crystal & symmetry & system & method & bulk modulus B [GPa] \\
\hline
Rb2MgBr2Cl2 & I4/mmm & - & PET-MAD-S 1.6 (machine-learned potential) & 21 \\
Pt$_4$Cu$_3$Al & I4/mmm, no. 139 & - & PET-OMAD-S (machine-learned potential) & 199 \\
ZrTi2WC4 & C2/m & - & SevenNet-l3i5 (machine-learned potential) & 256 \\
TiCuNiGa & F$\bar{4}$3m, no. 216 & - & PBEsol & 168 \\
Ta$_2$MoOs & Fm$\bar{3}$m, no. 225 & - & MACE-MPA-0 (machine-learned potential) & 346 \\
MoPdTe$_4$ & P2$_1$/c, no. 14 & - & PBEsol & 97 \\
NbRh$_2$ & Fd$\bar{3}$m, no. 227 & at the lattice parameters of NbCo$_2$ & r2SCAN & 630 \\
Ca$_4$BiSe$_2$Cl & I4/mmm, no. 139 & - & LDA & 48 \\